Computed values

| Crystal | Space group | Case | Theory | Result |
|---|---|---|---|---|
| MnTb₇I₁₂ | R3̄ | at 300 K | r2SCAN+rVV10 | lattice thermal conductivity (a) 0.68 W/(m K); lattice thermal conductivity (b) 0.68 W/(m K); lattice thermal conductivity (c) 0.61 W/(m K) |
| Mn2VO9 | P21 | - | DFT-HSE06 | electronic permittivity 4.61; refractive index 2.15; birefringence 0.452; reflectance below the gap 0.133; electronic polarisability 21.2 Å³ per formula unit |